DFT results

DD-PBE0 on HSE06 geometries gives the complex formed by a Ti dopant on an Al site and a Zr dopant on an Al site (Ti_Al–Zr_Al) in 2H-AlN (charge 0, spin 1, about Cs symmetry, nucleus: Ti with 4 N at 1.99 to 2.10 Å, part of the defect and with the most spin) (remark: transition-metal guests' couplings missed their lab check; the ground state is unsure; the orbital term is left out, and may be large) a ⁴⁷Ti anisotropic hyperfine coupling b (A∥ = a + 2b) of -4.23 MHz.

r2SCAN on HSE06 geometries gives a Pd dopant on a Ti site (Pd_Ti) in tetragonal SrTiO3 (I4/mcm) (charge -2, spin 1, about Ci symmetry, nucleus: Ti with 6 O at 1.80 to 2.02 Å, 3.89 Å from the atom with the most spin, mean of 2 alike) (remark: hardly checked against measurements for such a metal; some of the distortion may be the host's own; the orbital term is left out, and may be large; in a test radical the isotropic part was over 25% off the all-electron value) a ⁴⁷Ti anisotropic hyperfine coupling b (A∥ = a + 2b) of -0.69 MHz.

DD-PBE0 on HSE06 geometries predicts that Cl on C's site next to Ti on Si's site in 4H-SiC (P63mc) (4H polytype, charge -1, spin 1, on the quasi-cubic site of C and the quasi-cubic site of Si, about Cs symmetry, nucleus: Ti with 4 C at 2.05 to 2.47 Å and 1 Cl at 2.37 Å, part of the defect and with the most spin) (remark: transition-metal guests' couplings missed their lab check; the orbital term is left out, and may be large) has a ⁴⁷Ti anisotropic hyperfine coupling b (A∥ = a + 2b) of -4.49 MHz.